DFT results

Task: estimate the transition-state theory on optB88-vdW//r2SCAN+rVV10 result for the reaction [C6H5N]H* + Ru(EtCp)2 → [C6H5N]Ru(EtCp)* + EtCpH (Ru(EtCp)2 = bis(ethylcyclopentadienyl)ruthenium) at a full inhibitor layer of aniline (bound by aniline → C6H6N* + ½ H2; 3.5 per nm²) on tungsten (110) surface with an ordered (2×1) oxygen adlayer in three-fold hollows at half-monolayer coverage (1.70 nm² supercell, gas pressure 10 Pa) (remark: not checked against measurements; from a constrained structure, not a true saddle; with estimated vibrations).
Answer: log10 of the rate constant of the reaction from the adsorbed state in s⁻¹ (250 °C) -38.2

Task: estimate the transition-state theory on r2SCAN+rVV10 result for the reaction Ru(tmm)(CO)3 → Ru(tmm)(CO)2* + CO* (Ru(tmm)(CO)3 = tricarbonyl(trimethylenemethane)ruthenium) at a full inhibitor layer of trimethoxy(propyl)silane (bound by Si(nPr)(OMe)3 → SiC5H13O2* + CH2O* + ½ H2; 2.0 per nm²) on clean Mo(110) (1.54 nm² supercell, gas pressure 10 Pa) (remark: not checked against measurements; from a constrained structure, not a true saddle; the inhibitors move aside, over an unknown barrier; the top may be a constrained point on the way into the layer; with estimated vibrations).
Answer: log10 of the rate constant of the reaction from the adsorbed state in s⁻¹ (250 °C) 2.7

Q: What does transition-state theory on ωB97M-V//r2SCAN+rVV10 give for the reaction O-[C5H13O2Si]* + HfCl4 → O-HfCl3* + [C5H13O2Si]Cl at a full inhibitor layer of trimethoxy(propyl)silane (bound by Si(nPr)(OMe)3 + H* → SiC5H13O2* + CH4O; 2.0 per nm²) on amorphous WO3, OH coverage 4.1 nm⁻² (native WOx model) (1.46 nm² supercell, gas pressure 10 Pa) (remark: not checked against measurements; from a constrained structure, not a true saddle; one patch of a glass that a learned potential made; with estimated vibrations)?
A: The log10 of the rate constant of the reaction from the adsorbed state in s⁻¹ (250 °C) is -9.7.

Q: What does transition-state theory on HSE06-D3(BJ)//r2SCAN+rVV10 give for the reaction O-H* + HfCp(NMe2)3 → O-Hf(C5H5)(NMe2)2* + HNMe2 (HfCp(NMe2)3 = (cyclopentadienyl)tris(dimethylamido)hafnium) at a full inhibitor layer of 1-octanethiol (bound by OctSH + OH* → C8H17S* + H2O; 4.2 per nm²), less one molecule per cell, on a-HfO2 slab with 6.7 surface OH per nm² (1.19 nm² supercell, gas pressure 10 Pa) (remark: not checked against measurements; a surface atom is drawn up, over an unknown barrier; from a constrained structure, not a true saddle; one patch of a glass that a learned potential made; the top may be a constrained point on the way into the layer; with estimated vibrations)?
A: The log10 of the rate constant of the reaction from the adsorbed state in s⁻¹ (250 °C) is -13.5.

Q: What does transition-state theory on ωB97M-V//r2SCAN+rVV10 give for the reaction O-H* + Ir(MeCp)(chd) → O-Ir(MeCp)(chd·H)* (Ir(MeCp)(chd) = (1,3-cyclohexadiene)(methylcyclopentadienyl)iridium) at a full inhibitor layer of (dimethylamino)trimethylsilane (bound by SiMe3(NMe2) + H* → SiC3H9* + C2H7N; 2.8 per nm²) on a-SiO2 slab with 4.1 surface OH per nm² (1.45 nm² supercell, gas pressure 10 Pa) (remark: not checked against measurements; from a constrained structure, not a true saddle; one patch of a glass that a learned potential made; the slab has a lower form; with estimated vibrations)?
A: The log10 of the rate constant of the reaction from the adsorbed state in s⁻¹ (250 °C) is -42.0.

Q: What does transition-state theory on HSE06-D3(BJ)//r2SCAN+rVV10 give for the reaction O-H* + MoCl5 → O-MoCl4* + HCl on hydroxylated wurtzite ZnO(0001), with 5.6 bridging OH per nm² (1.08 nm² cell, gas at 10 Pa) (remark: r2SCAN+rVV10 missed its lab check on sticking probabilities; a higher saddle may lie on the way; includes a rearrangement of the surface; the polar slab has an unscreened field; the saddle may be that of another motion; with estimated vibrations)?
A: The log10 of the rate constant of the reaction from the adsorbed state in s⁻¹ (250 °C) is -3.0.

Task: estimate the transition-state theory on rev-vdW-DF2//r2SCAN+rVV10 result for the reaction [C4H11O3Si]* + HfCp(NMe2)3 → NMe2* + [C4H11O3Si]Hf(C5H5)(NMe2)2* (HfCp(NMe2)3 = (cyclopentadienyl)tris(dimethylamido)hafnium) at a full inhibitor layer of butyltrihydroxysilane (bound by Si(nBu)(OH)3 → SiC4H11O3* + ½ H2; 5.4 per nm²) on clean Cu(111) (1.48 nm² supercell, gas pressure 10 Pa) (remark: not checked against measurements; a surface atom is drawn up, over an unknown barrier; an inhibitor lifts off the surface, over an unknown barrier; from a constrained structure, not a true saddle; the reference layer relaxed to a lower form; with estimated vibrations).
Answer: log10 of the rate constant of the reaction from the adsorbed state in s⁻¹ (250 °C) -25.0

Q: What does transition-state theory on rev-vdW-DF2//r2SCAN+rVV10 give for the reaction N-[C6H12BO2]* + Hf(NMe2)4 → N-Hf(NMe2)3* + [C6H12BO2]NMe2 (Hf(NMe2)4 = tetrakis(dimethylamido)hafnium) at a full inhibitor layer of pinacolborane (bound by HBpin + H* → BC6H12O2* + H2; 1.7 per nm²), less one molecule per cell, on amorphous Si3N4, surface groups: 4.3 NH2/nm² + 4.3 NH/nm² (1.16 nm² supercell, gas pressure 10 Pa) (remark: not checked against measurements; crowded by its periodic images; its edge-sharing tetrahedra may be unusually reactive; one patch of a glass that a learned potential made; the slab has a lower form; with estimated vibrations)?
A: The log10 of the rate constant of the reaction from the adsorbed state in s⁻¹ (250 °C) is -9.9.

Q: What does transition-state theory on optB88-vdW//r2SCAN+rVV10 give for the reaction [C9H15N2]* + Ru(tmm)(CO)3 → [C9H15N2]Ru(tmm)(CO)2* + CO (Ru(tmm)(CO)3 = tricarbonyl(trimethylenemethane)ruthenium) at a full inhibitor layer of 1,3-diisopropylimidazol-2-ylidene (bound by IiPr → C9H15N2* + ½ H2; 1.7 per nm²) on TiN (100), bare (1.78 nm² supercell, gas pressure 10 Pa) (remark: not checked against measurements; from a constrained structure, not a true saddle; its electronic state is in doubt; with estimated vibrations)?
A: The log10 of the rate constant of the reaction from the adsorbed state in s⁻¹ (250 °C) is -31.8.

Task: estimate the transition-state theory on optB88-vdW//r2SCAN+rVV10 result for the reaction O-[C3H9Si]* + ZnEt2 → O-ZnEt* + [C3H9Si]Et (ZnEt2 = diethylzinc) at a full inhibitor layer of (dimethylamino)trimethylsilane (bound by SiMe3(NMe2) + H* → SiC3H9* + C2H7N; 2.7 per nm²) on amorphous Al2O3 with 7.2 OH per nm² (1.11 nm² cell, gas at 10 Pa) (remark: not checked against measurements; one patch of a glass that a learned potential made; the slab has a lower form; with estimated vibrations).
Answer: log10 of the rate constant of the reaction from the adsorbed state in s⁻¹ (250 °C) -7.9

Task: estimate the transition-state theory on optB88-vdW//r2SCAN+rVV10 result for the reaction [C6H12BO2]* + Ru(tmm)(CO)3 → [C6H12BO2]Ru(tmm)(CO)2* + CO (Ru(tmm)(CO)3 = tricarbonyl(trimethylenemethane)ruthenium) at a full inhibitor layer of pinacolborane (bound by HBpin → BC6H12O2* + ½ H2; 2.5 per nm²) on clean Ru(0001) (1.57 nm² supercell, gas pressure 10 Pa) (remark: not checked against measurements; a structure isn't fully relaxed; from a constrained structure, not a true saddle; with estimated vibrations).
Answer: log10 of the rate constant of the reaction from the adsorbed state in s⁻¹ (250 °C) -18.3

Task: estimate the transition-state theory on optB88-vdW//r2SCAN+rVV10 result for the reaction O-H* + Hf(NMe2)4 → O-Hf(NMe2)3* + HNMe2 (Hf(NMe2)4 = tetrakis(dimethylamido)hafnium) at a full inhibitor layer of aniline (bound by aniline + OH* → C6H6N* + H2O; 3.3 per nm²) on hydroxylated hexagonal La2O3(0001), with 10.0 OH per nm² (1.20 nm² cell, gas at 10 Pa) (remark: not checked against measurements; a higher saddle may lie on the way; an unconfirmed saddle; the slab has a lower form; the surface has many forms, and lower ones may exist; with estimated vibrations).
Answer: log10 of the rate constant of the reaction from the adsorbed state in s⁻¹ (250 °C) -12.2

Task: estimate the transition-state theory on optB88-vdW//r2SCAN+rVV10 result for the reaction Ru(tmm)(CO)3 → Ru(tmm)(CO)2* + CO (Ru(tmm)(CO)3 = tricarbonyl(trimethylenemethane)ruthenium) at a full inhibitor layer of ethanol (bound by EtOH + OH* → C2H5O* + H2O; 5.7 per nm²) on model of the native oxide film on cobalt, wurtzite CoO(0001) with bridging OH at a surface density of 5.7 nm⁻² (1.40 nm² supercell, gas pressure 10 Pa) (remark: not checked against measurements; from a constrained structure, not a true saddle; the inhibitors move aside, over an unknown barrier; this method nearly closes the oxide's gap; with estimated vibrations).
Answer: log10 of the rate constant of the reaction from the adsorbed state in s⁻¹ (250 °C) -25.2

Task: estimate the transition-state theory on HSE06-D3(BJ)//r2SCAN+rVV10 result for the reaction RuCp2 → Ru(C5H5)* + C5H5* (RuCp2 = bis(cyclopentadienyl)ruthenium) on amorphous MoO3 slab with a surface OH density of 4.1 per nm², modeling the native oxide on molybdenum (1.46 nm² supercell, gas pressure 10 Pa) (remark: r2SCAN+rVV10 missed its lab check on sticking probabilities; a higher saddle may lie on the way; a lower path may exist; a structure isn't fully relaxed; an electron probably moves on adsorption; its electronic state is in doubt; one patch of a glass that a learned potential made; the adsorbed molecule is an ion; the path was followed in a higher electronic state; the saddle covers only part of the step; with estimated vibrations).
Answer: log10 of the rate constant of the reaction from the adsorbed state in s⁻¹ (250 °C) -23.3

Task: estimate the transition-state theory on rev-vdW-DF2//r2SCAN+rVV10 result for the reaction [C4H7O]* + MoCl5 → Cl* + [C4H7O]MoCl4* at a full inhibitor layer of butanal (bound by butanal → C4H7O* + ½ H2; 5.4 per nm²) on clean Pt(111) (1.67 nm² supercell, gas pressure 10 Pa) (remark: not checked against measurements; an unconfirmed saddle; the adsorbed precursor is ionized, so this holds only at about one per cell; the reference layer relaxed to a lower form; with estimated vibrations).
Answer: log10 of the rate constant of the reaction from the adsorbed state in s⁻¹ (400 °C) -4.5

Q: What does transition-state theory on rev-vdW-DF2//r2SCAN+rVV10 give for the reaction Hf(NEtMe)4 → Hf(NEtMe)3* + NEtMe* (Hf(NEtMe)4 = tetrakis(ethylmethylamido)hafnium) on a-InGaZnO4 slab with 6.9 surface OH per nm² (2.33 nm² supercell, gas pressure 10 Pa) (remark: this method missed its lab check on sticking probabilities; a higher saddle may lie on the way; a lower path may exist; includes a rearrangement of the surface; one patch of a glass that a learned potential made; the adsorbed molecule has a nearly broken bond; the slab has a lower form; with estimated vibrations)?
A: The log10 of the rate constant of the reaction from the adsorbed state in s⁻¹ (250 °C) is 0.8.